DFT-PBEsol run on Ti4RhCu3 (P4mm) finished: ΔEf = -0.3 eV/atom